Computed values

Within rev-vdW-DF2, an ordered monolayer of the phosphonic acid C11H25O3P (R-PO(OH)2 → RPO3H* + H*, R = undecyl, H* on a surface anion) on Al₂O₃(0001) (α phase, clean surface) (packing density 3.41 molecules/nm², 2 per supercell) (remark: this kind of calculation missed its lab check; protons moved, so the layer isn't quite the equation's product; includes a rearrangement of the surface) is found to have a monolayer thickness (from the uncoated surface's top atom to the molecules', not counting H) of 12.3 Å.